First-principles data

TiNi2CuAl2 (010) (space group Amm2), 4.2 Å thick layer; r2SCAN meta-GGA; surface energy 1.65 J/m²
CoCrP2 (space group P2_1/m); PET-OMat-S (machine-learned potential); volume 11.8 Å³ per atom
Ir2AuZn3 (110) (space group P4/mmm), 8.7 Å thick layer; HSE06 hybrid DFT; work function 4.92 eV
clinopyroxene SrCoGe2O6 (001), 10.5 Å thick layer; PBEsol+DMFT; largest lasting moment of a d shell in the paramagnet 2.957 μB; largest instantaneous moment of a d shell 2.968 μB
ordered Sr0.5Ca0.5Si2 (100) (space group I-4m2), 10.8 Å thick layer; DFT (PBEsol); work function 3.36 eV
Fe3Ir (space group Fm-3m), Co atom occupying a Fe lattice site (CoFe) (next to 8 Fe), 1/24 substitution; r2SCAN meta-GGA; density of states within about 0.4 eV of the Fermi level 0.401 states/eV per atom; spin polarisation near the Fermi level -27.14 %; net spin moment of the cell 76.14 μB; largest spin moment on one atom 3.119 μB
NaCNS (010) (space group Pnma), 10.0 Å thick layer; HSE12s; ionization potential 6.58 eV
Heusler LiNi2Ge, Au atom occupying a Ni lattice site (AuNi), 1/16 substitution; r²SCAN-L (remark: doubtful: it includes the strain energy of another functional's geometry); substitution energy 0.83 eV
Sr4Pd5Zn3 (space group P-6m2), neutral Zn vacancy (VZn) (site 1 of 2), 36-atom supercell; r2SCAN meta-GGA; mean outward shift of the defect site's first shell of neighbours 0.105 Å; largest shift of a host atom 0.105 Å
ordered Cs0.5K0.25Rb0.25InO (space group P1); HSE06 hybrid DFT; energy of mixing from CsRbIn2O2 and CsKIn2O2 in the Cm structure 0.601 meV/atom
BaMnRuP2 (100) (space group I-4m2), 7.8 Å thick layer; r2SCAN meta-GGA; density of states within about 0.2 eV of the Fermi level 0.514 states/eV per atom; spin polarisation near the Fermi level -10.88 %; largest spin moment on one atom 3.431 μB
MnP-type VS (110), 6.9 Å thick layer; HSE06 hybrid DFT; work function 4.02 eV
Zr3Mn2Au (space group P4/mmm); SevenNet-l3i5 (machine-learned potential); shear modulus (Hill average) 17.30 GPa; Young's modulus (Hill average) 49.69 GPa; elastic constant C11 179.2 GPa; elastic constant C12 100.5 GPa; elastic constant C13 110.8 GPa; elastic constant C33 170.4 GPa
PdAu2Sn2Sb2 (110) (space group C2/m), 3.9 Å thick layer; AM05; work function 4.21 eV
Sc2GeO5 (space group I4_1/amd); rigid-ion Morse (force field); shear modulus (Hill average) 84.92 GPa; Young's modulus (Hill average) 219.3 GPa; elastic constant C11 332.2 GPa; elastic constant C12 122.1 GPa; elastic constant C13 120.1 GPa; elastic constant C33 220.5 GPa
LiNbO2 (space group P63/mmc), Au substituting for Nb, 1 in 8; HSE06 hybrid DFT; calculated gap between filled and empty levels 0.643 eV; net spin moment of the cell 2 μB; largest spin moment on one atom 0.337 μB